Relaxed structures from a DFT study of CH2 adsorbed on Rh(111) precovered with 11.9 F per nm²

They can include metastable forms and reference structures, such as a clean host or a free molecule. Learned potentials proposed many of the starting structures, and made any amorphous part.

A slab (CF12H2Rh64), relaxed in rev-vdW-DF2 with the first 32 atoms held:
79
Lattice="10.7803 0 0 -5.3901 9.336 0 0 0 22.5" pbc="T T F"
Rh 0 1.556 6
Rh 2.695 1.556 6
Rh 5.39 1.556 6
Rh 8.085 1.556 6
Rh -1.347 3.89 6
Rh 1.347 3.89 6
Rh 4.043 3.89 6
Rh 6.738 3.89 6
Rh -2.695 6.224 6
Rh 0 6.224 6
Rh 2.695 6.224 6
Rh 5.39 6.224 6
Rh -4.043 8.558 6
Rh -1.348 8.558 6
Rh 1.348 8.558 6
Rh 4.043 8.558 6
Rh 1.347 0.778 8.2
Rh 4.043 0.778 8.2
Rh 6.738 0.778 8.2
Rh 9.433 0.778 8.2
Rh 0 3.112 8.2
Rh 2.695 3.112 8.2
Rh 5.39 3.112 8.2
Rh 8.085 3.112 8.2
Rh -1.347 5.446 8.2
Rh 1.347 5.446 8.2
Rh 4.043 5.446 8.2
Rh 6.738 5.446 8.2
Rh -2.695 7.78 8.2
Rh 0 7.78 8.2
Rh 2.695 7.78 8.2
Rh 5.39 7.78 8.2
Rh 1.346 2.341 10.33
Rh -0.013 0.022 10.381
Rh 2.687 0.021 10.402
Rh 8.062 0.006 10.397
Rh 4.02 2.344 10.4
Rh 6.724 2.335 10.394
Rh 9.438 2.321 10.361
Rh 8.084 4.646 10.375
Rh 0.022 4.671 10.366
Rh 2.694 4.686 10.432
Rh 5.373 4.68 10.393
Rh -1.348 7.013 10.38
Rh 1.343 7.002 10.382
Rh 4.025 7.029 10.379
Rh 6.72 7.021 10.393
Rh 5.397 0.019 10.468
Rh 2.72 1.538 12.537
Rh -0.033 1.563 12.508
Rh 8.103 1.582 12.508
Rh -1.346 3.894 12.486
Rh 1.332 3.925 12.538
Rh 4.067 3.884 12.491
Rh -2.657 6.185 12.497
Rh -0.037 6.224 12.511
Rh -4.041 8.518 12.546
Rh -1.403 8.519 12.537
Rh 4.04 8.601 12.515
Rh 6.808 3.913 12.555
Rh 2.626 6.272 12.559
Rh 5.427 6.254 12.562
Rh 5.415 1.467 12.729
Rh 1.32 8.548 12.776
F 1.341 0.757 14.051
F 5.486 3.039 14.121
F 2.705 3.094 14.077
F -0.04 3.255 14.069
F 4.111 5.5 14.06
F 7.681 4.964 14.178
F 6.26 7.269 14.17
C 6.026 0.353 14.288
F 2.031 7.311 14.26
F 8.329 2.008 14.379
F -0.262 6.007 14.398
F -1.846 8.337 14.412
F 4.147 8.82 14.397
H 6.825 0.839 14.867
H -0.163 9.199 14.865

A slab (CF12H2Rh64), relaxed in rev-vdW-DF2 with the first 32 atoms held:
79
Lattice="10.7803 0 0 -5.3901 9.336 0 0 0 22.5" pbc="T T F"
Rh 0 1.556 6
Rh 2.695 1.556 6
Rh 5.39 1.556 6
Rh 8.085 1.556 6
Rh -1.347 3.89 6
Rh 1.347 3.89 6
Rh 4.043 3.89 6
Rh 6.738 3.89 6
Rh -2.695 6.224 6
Rh 0 6.224 6
Rh 2.695 6.224 6
Rh 5.39 6.224 6
Rh -4.043 8.558 6
Rh -1.348 8.558 6
Rh 1.348 8.558 6
Rh 4.043 8.558 6
Rh 1.347 0.778 8.2
Rh 4.043 0.778 8.2
Rh 6.738 0.778 8.2
Rh 9.433 0.778 8.2
Rh 0 3.112 8.2
Rh 2.695 3.112 8.2
Rh 5.39 3.112 8.2
Rh 8.085 3.112 8.2
Rh -1.347 5.446 8.2
Rh 1.347 5.446 8.2
Rh 4.043 5.446 8.2
Rh 6.738 5.446 8.2
Rh -2.695 7.78 8.2
Rh 0 7.78 8.2
Rh 2.695 7.78 8.2
Rh 5.39 7.78 8.2
Rh 0.006 0.011 10.343
Rh 2.692 0.029 10.384
Rh -1.333 2.346 10.398
Rh 4.043 2.34 10.413
Rh 6.769 2.343 10.386
Rh 1.343 2.362 10.364
Rh -0.014 4.668 10.394
Rh 2.683 4.681 10.404
Rh 5.376 4.663 10.402
Rh 8.07 4.675 10.431
Rh -1.362 6.988 10.383
Rh 1.34 6.979 10.373
Rh 4.043 6.986 10.355
Rh 6.724 7.012 10.375
Rh 2.715 9.331 10.364
Rh 5.39 0.004 10.452
Rh 8.146 1.509 12.518
Rh -0.003 1.579 12.522
Rh 2.712 1.571 12.538
Rh 1.312 3.9 12.531
Rh -2.659 6.236 12.534
Rh -0.016 6.226 12.533
Rh 5.377 6.232 12.511
Rh 1.396 8.52 12.494
Rh -4.05 8.593 12.48
Rh 4.058 8.582 12.486
Rh 4.027 3.837 12.557
Rh 6.756 3.8 12.562
Rh -1.351 3.878 12.552
Rh 2.631 6.23 12.568
Rh 5.491 1.464 12.743
Rh -1.3 8.591 12.689
F 6.825 5.403 14.05
F 1.144 0.971 14.128
F 3.962 5.362 14.071
F -2.524 7.731 14.137
F 5.226 7.879 14.083
C 4.985 0.187 14.227
F 3.444 2.604 14.195
F 6.102 2.767 14.242
F 2.268 7.642 14.169
F 8.369 1.153 14.395
F -1.502 3.881 14.437
F 1.283 3.958 14.418
F -0.113 6.36 14.43
H 0.387 8.976 14.765
H 4.254 0.662 14.902

A slab (CF12H2Rh64), relaxed in rev-vdW-DF2 with the first 32 atoms held:
79
Lattice="10.7803 0 0 -5.3901 9.336 0 0 0 22.5" pbc="T T F"
Rh 0 1.556 6
Rh 2.695 1.556 6
Rh 5.39 1.556 6
Rh 8.085 1.556 6
Rh -1.347 3.89 6
Rh 1.347 3.89 6
Rh 4.043 3.89 6
Rh 6.738 3.89 6
Rh -2.695 6.224 6
Rh 0 6.224 6
Rh 2.695 6.224 6
Rh 5.39 6.224 6
Rh -4.043 8.558 6
Rh -1.348 8.558 6
Rh 1.348 8.558 6
Rh 4.043 8.558 6
Rh 1.347 0.778 8.2
Rh 4.043 0.778 8.2
Rh 6.738 0.778 8.2
Rh 9.433 0.778 8.2
Rh 0 3.112 8.2
Rh 2.695 3.112 8.2
Rh 5.39 3.112 8.2
Rh 8.085 3.112 8.2
Rh -1.347 5.446 8.2
Rh 1.347 5.446 8.2
Rh 4.043 5.446 8.2
Rh 6.738 5.446 8.2
Rh -2.695 7.78 8.2
Rh 0 7.78 8.2
Rh 2.695 7.78 8.2
Rh 5.39 7.78 8.2
Rh 2.671 0.004 10.374
Rh 5.402 0.007 10.428
Rh 8.099 0.011 10.389
Rh 10.774 0.006 10.41
Rh -1.338 2.343 10.406
Rh 1.338 2.345 10.403
Rh 4.025 2.348 10.382
Rh 6.75 2.345 10.391
Rh -2.692 4.666 10.407
Rh 0.004 4.659 10.408
Rh 2.695 4.669 10.419
Rh 5.388 4.677 10.358
Rh -1.357 6.98 10.374
Rh 1.35 6.983 10.382
Rh 4.041 7.004 10.351
Rh 6.718 6.995 10.36
Rh 2.699 1.547 12.533
Rh 8.091 1.565 12.533
Rh 4.024 3.851 12.523
Rh 6.763 3.873 12.52
Rh -2.662 6.211 12.534
Rh -0.004 6.233 12.534
Rh 2.65 6.223 12.527
Rh 5.379 6.228 12.507
Rh -4.033 8.596 12.522
Rh -1.358 8.553 12.473
Rh 4.034 8.602 12.531
Rh 0.004 1.572 12.557
Rh -1.337 3.891 12.559
Rh 1.344 3.887 12.564
Rh 5.377 1.513 12.666
Rh 1.302 8.573 12.667
C 5.658 0.16 14.142
F 5.315 2.982 14.133
F 6.891 5.349 14.089
F 3.949 5.402 14.067
F 2.585 7.841 14.129
F -2.574 7.854 14.092
F 5.404 7.926 14.078
F 0.023 1.429 14.437
F 2.829 1.44 14.432
F 8.077 1.575 14.444
F -1.436 3.99 14.438
F 1.474 3.972 14.443
F -0.02 6.423 14.433
H -0.589 9.014 14.651
H 6.393 0.574 14.856

A slab (CF12H2Rh64), relaxed in rev-vdW-DF2 with the first 32 atoms held:
79
Lattice="10.7803 0 0 -5.3901 9.336 0 0 0 22.5" pbc="T T F"
Rh 0 1.556 6
Rh 2.695 1.556 6
Rh 5.39 1.556 6
Rh 8.085 1.556 6
Rh -1.347 3.89 6
Rh 1.347 3.89 6
Rh 4.043 3.89 6
Rh 6.738 3.89 6
Rh -2.695 6.224 6
Rh 0 6.224 6
Rh 2.695 6.224 6
Rh 5.39 6.224 6
Rh -4.043 8.558 6
Rh -1.348 8.558 6
Rh 1.348 8.558 6
Rh 4.043 8.558 6
Rh 1.347 0.778 8.2
Rh 4.043 0.778 8.2
Rh 6.738 0.778 8.2
Rh 9.433 0.778 8.2
Rh 0 3.112 8.2
Rh 2.695 3.112 8.2
Rh 5.39 3.112 8.2
Rh 8.085 3.112 8.2
Rh -1.347 5.446 8.2
Rh 1.347 5.446 8.2
Rh 4.043 5.446 8.2
Rh 6.738 5.446 8.2
Rh -2.695 7.78 8.2
Rh 0 7.78 8.2
Rh 2.695 7.78 8.2
Rh 5.39 7.78 8.2
Rh 2.668 -0.001 10.37
Rh -1.332 2.306 10.398
Rh 1.341 2.325 10.412
Rh 4.01 2.347 10.372
Rh 6.729 2.328 10.41
Rh -0.016 4.672 10.358
Rh 2.702 4.706 10.375
Rh 5.403 4.677 10.401
Rh 8.091 4.652 10.379
Rh -4.02 6.989 10.374
Rh -1.373 6.994 10.357
Rh 1.326 6.989 10.405
Rh 4.068 7.01 10.392
Rh -0.021 9.318 10.362
Rh 2.688 9.325 10.406
Rh 5.383 9.308 10.418
Rh 5.343 1.548 12.491
Rh -1.344 3.851 12.503
Rh 1.345 3.886 12.503
Rh 4.045 3.921 12.529
Rh -2.633 6.221 12.532
Rh 5.378 6.201 12.521
Rh 3.99 8.504 12.54
Rh -1.325 8.56 12.481
Rh 1.287 8.578 12.523
Rh 0.058 1.587 12.572
Rh 2.714 1.649 12.581
Rh 8.004 1.559 12.567
Rh 6.722 3.831 12.571
Rh -3.973 8.58 12.58
Rh -0.017 6.208 12.682
Rh 2.667 6.202 12.677
F 9.403 0.782 14.032
C 1.328 5.476 13.984
F 6.739 5.344 14.064
F 5.68 7.766 14.091
F -2.606 8.564 14.144
F 4.224 1.419 14.171
F 1.31 1.673 14.234
F 7.13 2.539 14.204
F -1.317 6.333 14.247
F 3.271 7.262 14.279
F -1.174 3.678 14.399
F 4.015 4.121 14.439
H 1.306 4.375 14.356
F 0.989 8.683 14.415
H 1.327 6.063 14.921

A slab (CF12H2Rh64), relaxed in rev-vdW-DF2 with the first 32 atoms held:
79
Lattice="10.7803 0 0 -5.3901 9.336 0 0 0 22.5" pbc="T T F"
Rh 0 1.556 6
Rh 2.695 1.556 6
Rh 5.39 1.556 6
Rh 8.085 1.556 6
Rh -1.347 3.89 6
Rh 1.347 3.89 6
Rh 4.043 3.89 6
Rh 6.738 3.89 6
Rh -2.695 6.224 6
Rh 0 6.224 6
Rh 2.695 6.224 6
Rh 5.39 6.224 6
Rh -4.043 8.558 6
Rh -1.348 8.558 6
Rh 1.348 8.558 6
Rh 4.043 8.558 6
Rh 1.347 0.778 8.2
Rh 4.043 0.778 8.2
Rh 6.738 0.778 8.2
Rh 9.433 0.778 8.2
Rh 0 3.112 8.2
Rh 2.695 3.112 8.2
Rh 5.39 3.112 8.2
Rh 8.085 3.112 8.2
Rh -1.347 5.446 8.2
Rh 1.347 5.446 8.2
Rh 4.043 5.446 8.2
Rh 6.738 5.446 8.2
Rh -2.695 7.78 8.2
Rh 0 7.78 8.2
Rh 2.695 7.78 8.2
Rh 5.39 7.78 8.2
Rh 0.006 0.013 10.382
Rh 2.701 0.004 10.417
Rh 5.404 0.008 10.384
Rh 8.106 0.012 10.401
Rh -1.329 2.333 10.359
Rh 1.35 2.339 10.356
Rh 4.054 2.337 10.417
Rh 6.764 2.327 10.368
Rh -0.013 4.677 10.445
Rh 2.713 4.693 10.388
Rh 5.402 4.681 10.405
Rh 8.079 4.663 10.375
Rh -1.362 6.984 10.358
Rh 1.357 6.999 10.386
Rh 4.045 7.04 10.373
Rh 6.72 7.022 10.395
Rh 8.097 1.541 12.525
Rh 0.028 1.585 12.505
Rh 1.355 3.895 12.494
Rh 4.029 3.893 12.487
Rh 6.753 3.911 12.508
Rh -2.731 6.202 12.508
Rh 5.416 6.228 12.523
Rh -1.354 8.492 12.495
Rh 1.302 8.515 12.524
Rh 2.718 1.511 12.571
Rh 5.394 1.489 12.572
Rh 2.639 6.25 12.558
Rh -3.976 8.571 12.569
Rh 4.017 8.596 12.563
Rh -1.306 3.887 12.672
Rh -0.057 6.18 12.743
F 2.51 3.121 14.11
F 5.407 3.1 14.058
F 8.135 3.167 14.118
F 4.121 5.461 14.071
F 5.411 7.849 14.062
F 2.333 0.234 14.21
F 8.649 0.335 14.165
F 5.969 0.5 14.214
C -0.363 4.806 14.195
F 2.067 7.202 14.241
F -0.671 7.534 14.222
F 0.072 1.754 14.405
F -3.043 6.109 14.412
H 0.486 4.321 14.712
H -1.126 5.193 14.891
